DFT results

According to r2SCAN+rVV10, CrSeS (space group P63mc) has a valence-band hole effective mass within the ab plane of 3.4 mₑ and a m*_h,∥c of 0.95 mₑ.

According to r2SCAN+rVV10 shifted to the HSE06 gap, K3Ba2NpS6 (space group C2/m) has a calculated offset of the absorption onset above the band gap of 0.43 eV, a direct absorption edge (α = 10 μm⁻¹) of 2.63 eV, an optical absorption coefficient for vertical transitions at a wavelength of 589 nm of 0.16 per μm and an ideal PCE at 0.5 μm absorber thickness (direct transitions only) of 16.2 %.

At the DFT-r2SCAN level, Au₅BiPd₄ (space group C2/m) shows an interband imaginary permittivity ε″ at 0.5 eV of 99, an interband imaginary permittivity ε″ at 0.75 eV of 72, an interband imaginary permittivity ε″ at 1 eV of 43, an interband imaginary permittivity ε″ at 1.25 eV of 35, an interband imaginary permittivity ε″ at 1.5 eV of 28 and an interband imaginary permittivity ε″ at 2 eV of 18.

At the DFT-r2SCAN level, CLaNi (space group P1̄) shows a V_zz at the La nucleus of -20.8 ×10²¹ V/m², a quadrupole asymmetry parameter for lanthanum of 0.82, an absolute value of the nuclear quadrupole coupling constant of lanthanum of 104 MHz, a highest NQR transition frequency for La of 20.6 MHz, a V_zz at the Ni nucleus of 10.9 ×10²¹ V/m² and a quadrupole asymmetry parameter for nickel of 0.88.

At the r2SCAN with spin–orbit coupling level, AcBi₂Rb₃Se₆ (space group C2/m) shows a r2SCAN band gap with spin-orbit coupling of 1.81 eV.

At the DFT-r2SCAN level, Al₈Co₄Sr (space group I4/mmm) shows a bare Drude plasma energy of 3.64 eV, a lowest principal unscreened plasma frequency of 3.42 eV, an energy of the lowest-lying plasmon of 16.35 eV, a solar absorptance α_s (opaque) of 43 %, a daylight transmission at 10 nm thickness of 28 % and a spectral width of the indefinite-permittivity range of 0.00 eV.

At the DFT-r2SCAN level, Co₆Ga₅Mg (space group Immm) shows a ⟨q_Bader⟩(Mg) of 1.60 e, a ⟨q_Bader⟩(Co) of -0.43 e and a ⟨q_Bader⟩(Ga) of 0.20 e.

According to r2SCAN+rVV10, AgI₈Np₂ (space group C2/m) has a V_zz at the Ag nucleus of 1.47 ×10²¹ V/m² and a quadrupole asymmetry parameter for silver of 0.17.

At the DFT-r2SCAN level, Ag₅In (space group Amm2) shows a number of 4d electrons per silver atom in filled states of 9.9, a silver 4d band centre (filled states only, Fermi level at zero) of -4.93 eV, a number of 5s electrons per indium atom in filled states of 1.3, an indium 5s band centre (filled states only, Fermi level at zero) of -6.08 eV, a number of 5p electrons per indium atom in filled states of 2.6 and an indium 5p band centre (filled states only, Fermi level at zero) of -3.50 eV.

At the DFT-r2SCAN level, Ga₁₂InY₄ (space group Im3̄m) shows a reflectance at a wavelength of 450 nm of 66 %, a reflectance at a wavelength of 550 nm of 71 %, a reflectance at a wavelength of 633 nm of 71 % and a reflectance at a wavelength of 650 nm of 70 %.

At the DFT-r2SCAN level, B₂CFe₂Sc (space group I4/mmm) shows an intraband plasma frequency of 3.45 eV, a √⟨v_F²⟩ of 4.05 ×10⁵ m/s, a ρλ of 17.8 ×10⁻¹⁶ Ω m², a minimum unscreened plasma frequency of 2.25 eV, an ω_p,max of 3.91 eV and a figure of merit ρλ along the optimal transport axis of 14.0 ×10⁻¹⁶ Ω m².

According to DFT-r2SCAN, Fe₃NbTi₂ (space group P4/mmm) has a mean imaginary part of the interband dielectric function from 800 to 2500 nm of 30.